* TaNb2Ti2N5 (space group #156): DFT-PBEsol energy of formation -1.44 eV per atom
* CsKPdC2 (space group #156): vdW-DF-C09 energy of formation 0.03 eV per atom